Computed values

Y4Sc3 (I4/mmm), (101) surface, 6.8 Å film
functional: PBEsol
work function: 3.13 eV

Ti6MoCo5 (Cmmm)
functional: vdW-DF-C09
density of states within about 0.4 eV of the Fermi level: 0.944 states/eV per atom

NbTe2 (P63/mmc), two-dimensional structure, thickness 1 layer
functional: rVV10
density of states within about 0.2 eV of the Fermi level: 0.807 states/eV per atom

CuSe2Br (P21/c), Cl-for-Se substitution (site 1 of 2), on 1 of 16 sublattice sites
functional: rVV10
net spin moment of the cell: 1 μB
largest spin moment on one atom: 0.199 μB

Sc2SbS (R3m), neutral Sc vacancy (site 2 of 2), 28-atom cell
functional: HSEsol
density of states within about 0.4 eV of the Fermi level: 0.439 states/eV per atom

HfZr2PtAu2Al3 (Amm2), Ag substituting for Au, 25% Ag
functional: r2SCAN
density of states within about 0.4 eV of the Fermi level: 0.392 states/eV per atom

SrLa4Te5 (I4/mmm)
functional: MACE-MPA-0 (machine-learned potential)
energy of formation: -1.64 eV per atom

IrNi5Zn4 (101) surface (P4/mmm), 7.8 Å thick film
functional: MACE-MPA-0 (machine-learned potential)
surface energy: 1.82 J/m²

Nb6NiAu (Pm-3), Pt-for-Ni substitution, on 1 of 4 sublattice sites
functional: HSE12s
density of states within about 0.4 eV of the Fermi level: 0.945 states/eV per atom

RbK2NbO4 (100) surface (I-42m), 14.8 Å thick film
functional: mBEEF
remark: doubtful: it includes the strain energy of another functional's geometry
surface energy: 0.45 J/m²

Sr2NiGe (R3m), neutral Sr vacancy (site 1 of 2), 28-atom cell
functional: optPBE-vdW
density of states within about 0.4 eV of the Fermi level: 0.873 states/eV per atom

U2BiN2 (101) surface (I4/mmm), 7.4 Å thick film
functional: PBEsol
mean distance to the nearest neighbour: 2.343 Å
distance between the film's outermost nuclei: 5.745 Å
shortest distance between two atoms: 2.094 Å

Hf2Zr4CN5 (Pmmm), neutral C-on-N antisite (site 2 of 3), 48-atom supercell, referenced to the pure elements
functional: HSE06
remark: doubtful: it includes the strain energy of another functional's geometry
defect formation energy: 1.29 eV

K2MnF5 (P4/mmm)
functional: HSE06
remark: not the ground state
net moment: 0.50 μB per atom

HfMoN2 (P-6m2)
functional: PBEsol
density of states within about 0.4 eV of the Fermi level: 0.440 states/eV per atom

In3N2P (P1), neutral interstitial N, 24-atom supercell, referenced to the pure elements
functional: r2SCAN
defect formation energy: 2.29 eV

HfIrCoIn (110) surface (F-43m), 9.0 Å thick film
functional: PBEsol
remark: doubtful: the cells may be in different spin or electronic states, so their differences needn't come from the stated change
spin polarisation near the Fermi level: 11.02 %

Cd2Hg4STe5 (P3m1), neutral Te vacancy (site 1 of 5), 36-atom cell
functional: MN15
theoretical widest gap near the Fermi level: 1.204 eV
theoretical gap between filled and empty levels: 1.204 eV

α-PbO, Ge-for-Pb substitution, on 1 of 16 sublattice sites
functional: HSE06
theoretical widest gap near the Fermi level: 1.665 eV
theoretical gap between filled and empty levels: 1.665 eV
lab value: undoped PbO (litharge (α, tetragonal), P4/nmm): band gap = 1.9 eV

YbPd2Si (010) surface (Pnma), 10.3 Å thick film
functional: optPBE-vdW
work function: 4.05 eV

MnFe2Pt (100) surface (I4/mmm), 5.4 Å thick film
functional: PBEsol
remark: not the ground state
mean distance to the nearest neighbour: 2.483 Å
distance between the film's outermost nuclei: 3.706 Å
shortest distance between two atoms: 2.420 Å

AuCu2Zn (Pmm2), (110) surface, 4.3 Å film
functional: vdW-DF-C09
remark: doubtful
density of states within about 0.2 eV of the Fermi level: 0.304 states/eV per atom

TaCrN (10-10) surface (P31m), 13.1 Å thick film
functional: HISS
theoretical band gap: 0.00 eV

CrAlSe3 (P21/m), two-dimensional structure, thickness 1 layer
functional: HSE06
remark: doubtful: it includes the strain energy of another functional's geometry
energy of formation: -0.91 eV per atom

La2FeIn8 (P4/mmm), Y-for-La substitution, on 1 of 8 sublattice sites
functional: HSE06
remark: not the ground state; doubtful: the cell isn't fully relaxed
density of states within about 0.4 eV of the Fermi level: 0.388 states/eV per atom
spin polarisation near the Fermi level: -7.62 %
net spin moment of the cell: 10.92 μB
largest spin moment on one atom: 3.086 μB

Ta3NbIr2Al6 (P3m1)
functional: PET-OMat-S (machine-learned potential)
shear modulus (Hill average): 93.91 GPa
Young's modulus (Hill average): 238.2 GPa
highest zone-centre vibration of the computed cell: 520.2 cm⁻¹
energy of mixing from Ta2IrAl3 and Nb2IrAl3 in the P63/mmc structure: 0.518 meV/atom
Poisson's ratio (Hill average): 0.268
longitudinal speed of sound in a polycrystal: 5.312 km/s

Nb8ReWMo2 (C2/m)
functional: r2SCAN
density of states within about 0.4 eV of the Fermi level: 0.752 states/eV per atom

C40 TiSi2 (P6222)
functional: vdW-DF-cx
density of states within about 0.4 eV of the Fermi level: 0.419 states/eV per atom

GeSbTe (Pnna)
functional: r2SCAN+D3(BJ)
hole mass (harmonic mean over directions): 0.699 m_e

Zr3GeN2 (P63/mmc), Mo-for-Zr substitution (3-fold site), on 1 of 18 sublattice sites
functional: r2SCAN
lattice constant a: 3.230 Å
lattice constant c: 19.05 Å
mean distance from the doped site to its 3 nearest neighbours: 2.259 Å
change in volume per atom: -1.126 %

Sr2Ni3 (10-10) surface (P-3m1), 7.0 Å thick film
functional: HSE03
density of states within about 0.2 eV of the Fermi level: 0.541 states/eV per atom
spin polarisation near the Fermi level: -16.47 %
largest spin moment on one atom: 0.933 μB

Ag3AsS4 (100) surface (I-42m), 5.6 Å thick film
functional: HSE06
theoretical band gap: 2.68 eV